Computed values

compound, space group, theory, n∞, electronic dielectric constant, real part of the complex refractive index at 589 nm, Δn(λ → ∞), optical anisotropy Δn (589 nm), Vd
C4H14Al2N2O10P2, P21/c, r²SCAN+rVV10 shifted to the HSE06 gap, 1.59, 2.53, 1.60, 0.009, 0.009, 85